DFT results

Calculations on a free-standing (001) film of 6 cation layers cut from brookite (Pbca) TiO2 (indexed on a 9.2 × 5.4 × 5.1 Å cell, at -2% biaxial strain, bare) with LDA on r²SCAN+rVV10 geometries (remark: not checked against measurements; these methods wrongly put other TiO2 phases below rutile) yield an energy relative to the bulk rutile (P42/mnm) phase without strain of 304.5 meV per cation and an energy of the equally strained crystal that it was cut from relative to the bulk rutile (P42/mnm) phase without strain of -27.8 meV per cation.